DFT results

Formula  Space group  Theory  Result
CaYCdAg intermetallic  F-43m  LDA  N(E) within ~0.2 eV of EF 0.688 states/eV per atom; avg. Fermi velocity vF 4.685 10⁵ m/s
BaCdOS  P63mc  PBEsol  wavenumber of the lowest-lying optical phonon at the Brillouin zone centre (negative if imaginary) 46.90 1/cm; orientationally averaged electronic relative permittivity εr,∞ 5.173; direction-averaged lattice contribution to the thermal conductivity at 300 K 3.682 W/(m·K); lattice thermal conductivity κ⊥ (normal to c) at 300 K 3.994 W/(m·K); lattice thermal conductivity in the c direction at 300 K 3.059 W/(m·K); orientation-averaged phonon thermal conductivity at 300 K for isotopically pure material 3.718 W/(m·K)
KRbNaBiF6  F-43m  N12-SX  theoretical band gap Eg 6.5 eV
hafnium tantalum nitride HfTaN  Pmn21  HSE06  average volume per atom 14 Å3/atom